Calculated properties

When the etch step *AlF + *O + HF(g) + H2O(g) → *AlF-F + *O-H + H2O(g), where F is shared with Al (HF splitting its H-F bond over AlF and O, with H2O as the proton's relay) on fluorinated α-Al<sub>2</sub>O<sub>3</sub>(1-102) with 8.2 terminal and 8.2 bridging F per nm² (at a site with one Al that starts bonded to O at 1.83, O at 1.85, O at 1.88, O at 1.94, O at 2.00 and F at 1.93 Å, 1.22 nm² cell) is calculated with rev-vdW-DF2//r2SCAN+rVV10 (remark: not checked against measurements; a barrierless path may exist; a better way to the gas may need less; a higher saddle may lie on the way; no saddle was found; other bonds change too; the surface is metastable, as it has a lower form), the activation energy relative to the start of the reaction path is 3.40 eV.

We ran PBE0-D3(BJ)//ωB97X-D3(BJ) on the gas-phase conversion of BBr(OCH<sub>3</sub>)<sub>2</sub> to B(OCH<sub>3</sub>)<sub>3</sub> via protonolysis by CH<sub>3</sub>OH with release of HBr and found that its ΔH<sub>rxn</sub> at 298 K is -48.5 kJ mol⁻¹.

We ran LAK on r2SCAN geometries on an In atom (bonded to 6 O; 2.42 Å from the defect) at an O vacancy holding two H (charge +2; as one H on metal and a hydroxyl; the missing O was bonded to 4 In; nearest metals In at 2.0 Å, In at 2.3 Å, In at 2.4 Å, In at 2.9 Å and In at 4.0 Å) in In<sub>2</sub>O<sub>3</sub> (amorphous) (remark: such values missed their lab check, which had only other elements; a learned potential made the glass) and found that its ¹¹⁵In nuclear quadrupole coupling constant (C_Q) is 242 MHz.

When a Sn substitutional on Hf next to an Al substitutional on Hf (Sn<sub>Hf</sub>–Al<sub>Hf</sub>) in baddeleyite-type hafnia (charge 0, spin 1/2, about C1 symmetry, nucleus: O with 1 Al at 1.85 Å and 2 Hf at 2.04 to 2.13 Å, 2.64 Å from the atom with the most spin) is calculated with r2SCAN on HSE06 geometries (remark: a lower, rearranged state exists), the ¹⁷O NQCC is -0.85 MHz and the N↑ − N↓ in the atom's Voronoi cell is 0.055 electrons.

We ran r2SCAN on interstitial O near a-SiO<sub>2</sub> on a-InGaZnO<sub>4</sub>, model 2 (host: amorphous InGaZnO<sub>4</sub>, depth from interface 2: 4.0 Å, coordination at charge +2: 2 In + 1 Zn, at charge -2: 2 In + 1 Zn) (remark: one site in one model; the glass itself may hold the carrier; the defect moves or rebonds away from this site; the same calculation in HSE06 missed its lab check) and found that its defect level (+1/0) above E<sub>V</sub> of a-InGaZnO<sub>4</sub> is 0.26 eV.

When a Zn atom (neighbours O at 1.91, 2.02, 2.16 and 2.16 Å; H at 1.73 Å; nearest metal In at 2.98 Å; 1.73 Å from the defect) at an O vacancy with one H 3.6 Å away (charge -1; as H on metal; the missing O was bonded to 2 In, 1 Ga and 1 Zn; the metals nearest to the vacant site are Zn at 1.8 Å, In at 1.8 Å, Zn at 2.5 Å, In at 2.7 Å and In at 3.5 Å) in amorphous InGaZnO_x (In/Ga/Zn molar ratio 4/1/1) is calculated with HSE06 on r2SCAN geometries (remark: such values missed their lab check; a learned potential made the glass; it may ionize in a larger cell; metals trap two of the electrons, and in HSE06 such forms are almost never as stable as charge +1; the sign means little, as η is near 1), the ⁶⁷Zn NQCC (C_Q) is 19.6 MHz and the asymmetry parameter η of the electric field gradient tensor is 0.91.

When an Ir interstitial (Ir<sub>i</sub>) in beta-silicon nitride (charge -3, atom: Si with 4 N at 1.81 to 1.91 Å and 1 Ir at 2.40 Å, 2.4 Å from the defect) is calculated with HSE06 ΔSCF on r2SCAN geometries (remark: such values missed their lab check; the frozen core may make Si's shifts 10 to 20% too large), the binding-energy shift of the Si 2p photoemission peak from its position in the defect-free material is -2.17 eV.

When a F substitutional on O next to an Al substitutional on La (F<sub>O</sub>–Al<sub>La</sub>) in hexagonal lanthana (charge 0, spin 1/2, on the O site with 6 La at a mean 2.73 Å, about C1 symmetry, nucleus: La with 6 O at 2.34 to 2.94 Å and 1 F at 2.72 Å, with the most spin) is calculated with PBEsol on HSE06 geometries (remark: the cell is far too small for this state), the N↑ − N↓ in the atom's Voronoi cell is 0.128 electrons.

We ran r2SCAN on a Mg substitutional on Al (Mg<sub>Al</sub>) in titanium aluminum nitride (TiAlN<sub>2</sub>) (I4<sub>1</sub>/amd) (alloy with an ordered atomic arrangement) (remark: not checked against measurements) and found that its defect formation energy of dissolved Mg, chemical potentials fixed by bulk Mg and bulk Al is -0.29 eV.

We ran rev-vdW-DF2 on fluorine transfer to the surface (MoF<sub>6</sub>* → MoF<sub>5</sub>* + F*) on tetragonal MoSi<sub>2</sub>(112) with Si termination and an initial F adatom density of 14.5 nm⁻² (slab area 1.24 × 10⁻¹⁴ cm² per cell) (remark: this method missed its lab check on clean surfaces' barriers; the layer has a lower arrangement that the search missed; the surface itself rearranges; counts from the reactant's rearranged layer; the top may be too high, as its layer is in a higher form than the reactant's; may include a further rebuilding of the surface; any barrier to entering the layer is left out; no saddle was found on the path) and found that its E<sub>max</sub> of the proposed path vs. gas-phase reactant is -0.32 eV.

We ran r2SCAN on a Ta substitutional on Zn (Ta<sub>Zn</sub>) in ZnO (zinc(II) oxide) (minimum-energy configuration at every charge state) (remark: not checked against measurements) and found that its Ω<sub>rel</sub> for q = +3 with E<sub>F</sub> at the valence-band maximum is 19.7 Å3, its ΔV<sub>rel</sub> (q = +3, E<sub>F</sub> = E<sub>C</sub>) is 24.7 Å3, its ∂E^f/∂ε<sub>biax</sub>, (001) plane, tensile ε > 0, q = +3, E<sub>F</sub> = VBM is -277 meV/% and its formation energy strain slope, uniaxial tension ∥ [100], q = +3, E<sub>F</sub> − E<sub>VBM</sub> = 0 is -73 meV/%.

We ran HSE06-D3(BJ)//r2SCAN+rVV10 with a ωB97M-V cluster correction on the etch step (*Ge)2(*GeH)Ge(OH) + HF(g) → (*Ge)2(*GeH)GeF + H2O(g) (HF replacing OH) on (100)-oriented germanium (2×1 surface, 1 OH + 1 H on each dimer, all OH on one side of the dimer row) (at the Ge whose 1.80 Å bond ruptures, initially bound to O at 1.80 Å and to Ge at 2.44, 2.45 and 2.52 Å, lateral cell area 1.28 nm²) (remark: not checked against measurements) and found that its energy change on adsorption of the intact reactant (negative if bound) is -0.72 eV, its reaction energy from separated reactants to separated products is -0.25 eV, its energy of the adsorbed products relative to the separated reactants is -0.79 eV and its desorption energy E<sub>des</sub> of the volatile product is 0.54 eV.